Task: estimate the harmonic transition-state theory on optB88-vdW//rev-vdW-DF2 result for the reaction Ru(EtCp)2* + O* → Ru(cyclo[C(CHCH3)CHCHCHCH])(EtCp)* + OH* on Ru(0001) precovered with 5.0 O per nm² (supercell area of 1.59 nm²) (remark: the same calculation in rev-vdW-DF2 missed its lab check on clean surfaces' barriers; no saddle, and the path may rise further; may be too fast, as any rise to the separated fragments isn't counted).
Answer: base-10 logarithm of the per-site forward rate constant in s⁻¹ at 200 °C and unit coverages -0.6, base-10 logarithm of the per-site forward rate constant in s⁻¹ at 300 °C and unit coverages 1.7 and base-10 logarithm of the per-site forward rate constant in s⁻¹ at 400 °C and unit coverages 3.4

Q: What does harmonic transition-state theory on optB88-vdW//rev-vdW-DF2 give for the elementary step CH2C(CH2)NC* → CH2CCH2* + CN* on NiSi(111) with mixed Ni/Si termination (remark: the same calculation in rev-vdW-DF2 missed its lab check on barriers)?
A: The log10 of the rate constant of the forward reaction in s⁻¹ at 200 °C is 5.5, the log10 of the rate constant of the forward reaction in s⁻¹ at 300 °C is 7.0, the log10 of the rate constant of the forward reaction in s⁻¹ at 400 °C is 8.0 and the lg(k_rev/s⁻¹) at 300 °C, site-normalised, unit coverages is 1.6.

Q: What does harmonic transition-state theory on rev-vdW-DF2 give for SiHOC(CH3)(CHC(CH3)(O))* → acac* + SiH* on Ir(211) (acac: acetylacetonate) (remark: this method missed its lab check on barriers)?
A: The log10 of the rate constant of the forward reaction in s⁻¹ at 200 °C is 8.0, the log10 of the rate constant of the forward reaction in s⁻¹ at 300 °C is 8.9, the log10 of the rate constant of the forward reaction in s⁻¹ at 400 °C is 9.6 and the lg(k_rev/s⁻¹) at 300 °C, site-normalised, unit coverages is 3.3.

Q: What does harmonic transition-state theory on r²SCAN+rVV10//rev-vdW-DF2 give for the reaction MoH2(cyclo[CCHCHCHCH])(Cp)* → MoH2(Cp)* + cyclo[CCHCHCHCH]* on Mo(111) (remark: the same calculation in rev-vdW-DF2 missed its lab check on barriers)?
A: The log10 of the rate constant of the forward reaction in s⁻¹ at 200 °C is 6.5, the log10 of the rate constant of the forward reaction in s⁻¹ at 300 °C is 7.7, the log10 of the rate constant of the forward reaction in s⁻¹ at 400 °C is 8.4 and the lg(k_rev/s⁻¹) at 300 °C, site-normalised, unit coverages is 5.2.

Q: What does harmonic transition-state theory on rev-vdW-DF2 give for the elementary step Al(C2H5)3* + RuCl2(CO)3* → Al(C2H5)3Cl* + RuCl(CO)3* on Al-terminated RuAl(100) (remark: this method missed its lab check on barriers; only an estimate, as no saddle converged)?
A: The base-10 logarithm of the per-site forward rate constant in s⁻¹ at 200 °C and unit coverages is 10.0, the base-10 logarithm of the per-site forward rate constant in s⁻¹ at 300 °C and unit coverages is 10.4 and the base-10 logarithm of the per-site forward rate constant in s⁻¹ at 400 °C and unit coverages is 10.6.

Q: What does harmonic transition-state theory on rev-vdW-DF2 give for the decomposition of surface-bound HCOOH to surface-bound COOH and H on Rh(111) with 3.0 coadsorbed CH2CHCH2 per nm² (supercell area of 1.01 nm²) (remark: this method missed its lab check on clean surfaces' barriers)?
A: The log10 of the rate constant of the forward reaction in s⁻¹ at 200 °C is 10.6, the log10 of the rate constant of the forward reaction in s⁻¹ at 300 °C is 11.0, the log10 of the rate constant of the forward reaction in s⁻¹ at 400 °C is 11.3 and the lg(k_rev/s⁻¹) at 300 °C, site-normalised, unit coverages is 3.6.

Task: estimate the harmonic transition-state theory on RPBE//rev-vdW-DF2 result for the elementary step Ni(PF3)3* + * → Ni(PF3)2* + PF3* on Si-terminated NiSi2(111) (remark: the saddle has no imaginary mode on a rigid slab).
Answer: log10 of the rate constant of the forward reaction in s⁻¹ at 200 °C 10.6, log10 of the rate constant of the forward reaction in s⁻¹ at 300 °C 10.9, log10 of the rate constant of the forward reaction in s⁻¹ at 400 °C 11.1 and lg(k_rev/s⁻¹) at 300 °C, site-normalised, unit coverages 8.2

Q: What does harmonic transition-state theory on RPBE//rev-vdW-DF2 give for the reaction TiI* → Ti* + I* on Si-terminated C54-TiSi2(111) precovered with 8.8 Si per nm² (1.36 nm² cell) (remark: no saddle was found on the path)?
A: The log10 of the rate constant of the forward reaction in s⁻¹ at 200 °C is 3.0, the log10 of the rate constant of the forward reaction in s⁻¹ at 300 °C is 4.8, the log10 of the rate constant of the forward reaction in s⁻¹ at 400 °C is 6.1 and the lg(k_rev/s⁻¹) at 300 °C, site-normalised, unit coverages is 11.5.

Q: What does harmonic transition-state theory on RPBE//rev-vdW-DF2 give for the reaction Mo((CH3)3CN)2(N(CH3)2)* → Mo((CH3)3CN)(N(CH3)2)* + (CH3)3CN* on Si-terminated hexagonal MoSi2(10-11)?
A: The log10 of the rate constant of the forward reaction in s⁻¹ at 200 °C is 2.2, the log10 of the rate constant of the forward reaction in s⁻¹ at 300 °C is 4.0, the log10 of the rate constant of the forward reaction in s⁻¹ at 400 °C is 5.3 and the lg(k_rev/s⁻¹) at 300 °C, site-normalised, unit coverages is 5.9.